Simulation summary

## Mo12PtSi3 (Pmmm), neutral Mo vacancy (site 5 of 5), 32-atom cell
SOGGA11 results
density of states within about 0.4 eV of the Fermi level: 0.633 states/eV per atom